Calculated properties

A (100) surface slab of Co3Si (around 8 angstroms thick, outermost cobalt swapped out for iron) was studied in HSE12s (remark: doubtful: the cells may differ in a second way, such as a distortion that only some of them made, so their differences needn't come from the stated change), where its largest spin moment on one atom equals 3.346 μB.
BaReF6 (R-3m, no. 166) was studied in HISS, where its largest spin moment on one atom equals 1.839 μB.
Within r2SCAN, Na2MnZrSe4 (P2/m, no. 10) (remark: not the ground state) is found to have a largest spin moment on one atom of 4.534 μB.
CuZn2P2O8 (P-1, no. 2) was studied in PBEsol, where its largest spin moment on one atom equals 0.624 μB.